Calculated properties

Cs3RbAu2AsP (Pm), in the Cs3KAu2AsP lattice; LDA; calculated lowest direct bandgap 0.671 eV
Rb3AuBr2 (Immm); DD-r²SCANH; calculated lowest direct bandgap 5.324 eV